Calculated properties

Formula; Symmetry; Functional; Result
cadmium zinc sulfide (CdZn2S3); I-4m2, tetragonal; DFT-LDA; m_h* (harmonic average over directions) 0.313 m₀
intermetallic BaLaZn3In; P3m1, trigonal; r2SCAN meta-GGA; lowest q = 0 optical phonon frequency ν_opt (minus sign if imaginary) 44.00 cm⁻¹